Simulation summary

Within HSE06, ordered Ge0.5Si0.5C (R3m, no. 160) (at p = 20 GPa) is found to have a theoretical bandgap of 0.9 eV.

PdBaAs (P-6m2, no. 187) (in the LiBaAs lattice) was studied in LDA, where its theoretical bandgap equals 0.0 eV.